Calculated properties

Within r2SCAN molecular dynamics, the recoil ejection of H from the surface of α-cristobalite SiO2(101) with 4.9 single silanols per nm² (single trajectory, topmost H bonded to 1 surface O atom and given 7.426 eV of kinetic energy along the outward normal, 1.63 nm² supercell, T = 0 K) is found to have a mag. moment on the H (atomic spheres, 1.46 fs) of 0.00 μ_B, a mag. moment on the H (atomic spheres, 3.12 fs) of 0.00 μ_B, a mag. moment on the H (atomic spheres, 5.22 fs) of 0.19 μ_B, a mag. moment on the H (atomic spheres, 9.16 fs) of 0.32 μ_B and a mag. moment on the H (atomic spheres, 14.97 fs) of 0.37 μ_B. The recoil ejection of H from the surface of initially bare Ru(0001), then modified (added H: 5.3 per nm²) (kick along the outward normal to the H atom, which has 3 H-Ru bonds to the surface and is outermost, 0.76 nm² cell at 0 K, one trajectory after a recoil of 3.034 eV) was studied in r2SCAN molecular dynamics, where its mag. moment on the H (atomic spheres, 2.3 fs) equals 0.00 μ_B, its mag. moment on the H (atomic spheres, 5.06 fs) equals 0.00 μ_B, its mag. moment on the H (atomic spheres, 9.04 fs) equals 0.27 μ_B and its mag. moment on the H (atomic spheres, 14.02 fs) equals 0.34 μ_B.